- rhombohedral MgAg<sub>4</sub>Al<sub>2</sub> [R-3m, #166]: DFT-PBEsol compression modulus 75 GPa
- monoclinic V<sub>2</sub>OF<sub>4</sub> [C2/c, #15]: DFT-PBEsol (remark: doubtful) hole effective mass (harmonic mean over directions) 7.717 m₀
- Ag6Cu3Al2Sn4 [C2/m]: rVV10 density of states within about 0.4 eV of the Fermi energy 0.385 states/eV per atom
- orthorhombic Ba<sub>2</sub>MnS<sub>3</sub> [Pnma, #62]: WC (remark: not the ground state) calculated largest spacing between adjacent energy levels near the Fermi level 1.212 eV, calculated energy gap between occupied and unoccupied states 1.212 eV
- tetragonal AgAl [P4/mmm, #123], (1 1 0) surface plane, 10.1 Å thick: DFT-PBEsol (remark: doubtful) density of states within about 0.2 eV of the Fermi energy 0.409 states/eV per atom
- orthorhombic Sc<sub>5</sub>Si<sub>2</sub>Te [Fmmm, #69], iodine on the tellurium site (I<sub>Te</sub>), sublattice concentration 1/4: DFT-r2SCAN substitution energy E<sub>sub</sub> 1.51 eV
- monoclinic SrLaAgSe<sub>3</sub> [C2/m, #12], neutral vacant lanthanum site (Va<sub>La</sub>), 36-atom supercell: DFT-HSE06 calculated largest spacing between adjacent energy levels near the Fermi level 1.247 eV, calculated energy gap between occupied and unoccupied states 0.000 eV
- monoclinic AgCdAlTe<sub>3</sub> [Cm, #8], (0 1 0) surface plane, 8.9 Å thick: r²SCAN+D4 calculated minimum direct band gap 1.883 eV
- hexagonal U<sub>2</sub>Ni<sub>3</sub>Al [P6<sub>3</sub>/mmc, #194], (10-10) surface plane, 4.5 Å thick: DFT (LDA) vacuum work function 3.72 eV
- In6AlAs6Sb [R3m]: WC calculated energy gap between occupied and unoccupied states 0.000 eV
- Cr3Ir [Immm]: rMS-RPBEl density of states within about 0.4 eV of the Fermi energy 1.038 states/eV per atom
- potassium manganese fluoride (KMnF<sub>3</sub>), (100) film, approx. thickness 9 Å, Cl instead of the outermost F: DFT-HSE06 maximum local spin moment 4.445 Bohr magnetons